First-principles data

With GGA-PBEsol, we obtain for A-type gadolinium oxide an ε_s of 22. In the lab, Gd2O3 (Ia-3) shows a static permittivity of 17.

Calculations on Ag2BaSe4Si [I222] with r²SCAN and r²SCAN+rVV10 yield an ε_s of 12.

With r²SCAN, we obtain for Al2AsP [I-42d] an ε_s of 10.

Calculations on CsErSe3Zn [Cmcm] with r²SCAN and r²SCAN+rVV10 yield an ε_s of 10.

With r²SCAN and r²SCAN+rVV10, we obtain for C5H4O4 [Cmcm] an ε_s of 3.

Calculations on CaMn2O8Sr3 [P4mm] with r²SCAN+U and HSE06 yield an ε_s of 23.

Calculations on CaHfSi2O7 [C2] with r²SCAN yield an ε_s of 11.

Calculations on GaInO5Zn2 [P63/mmc] with r²SCAN yield an ε_s of 10.

With r²SCAN, we obtain for Ba2LaTaO6 [P21/c] an ε_s of 38. As measured, Ba(La0.5Ta0.5)O3 (alloy) has a static permittivity of 37 (ceramic, microwave frequency).

With r²SCAN, we obtain for Cd2OS [Cmc21] an ε_s of 14.

With r²SCAN and r²SCAN+rVV10, we obtain for Ga2Te5 (digallium pentatelluride) [C2/m] an ε_s of 30.

With r²SCAN and r²SCAN+rVV10, we obtain for In2S2Se [I41md] an ε_s of 8.

Calculations on B4CuLi6O10 [P-1] with r²SCAN and HSE06 yield an ε_s of 6.

With r²SCAN, we obtain for OSeZr [P213] an ε_s of 19.

With r²SCAN and HSE06, we obtain for Ca2YRuO6 [P21/c] an ε_s of 22.

Calculations on Ba2I2O [Ibam] with r²SCAN and r²SCAN+rVV10 yield an ε_s of 9.

Calculations on AgPS3 [C2/m] with r²SCAN yield an ε_s of 8.

Calculations on Ag5BF8 [I-4] with r²SCAN yield an ε_s of 10.

With r²SCAN, we obtain for chalcopyrite zinc silicon phosphide [I-42d] an ε_s of 11. As measured, it has a static permittivity of 11.2.

Calculations on BaO6Ru2 [P-31m] with PBEsol+U yield an ε_s of 19.

Calculations on AlCuGa4Te8 [P-42m] with r²SCAN and r²SCAN+rVV10 yield an ε_s of 13.

With r²SCAN, we obtain for AlNbO4 [C2/m] an ε_s of 13.

Calculations on F6InRh [R-3] with r²SCAN yield an ε_s of 5.

With r²SCAN, we obtain for Ca2NbO6Y [P21/c] an ε_s of 39. Experiment gives CaY0.5Nb0.5O3 (alloy) a static permittivity of 31 (ceramic, microwave frequency).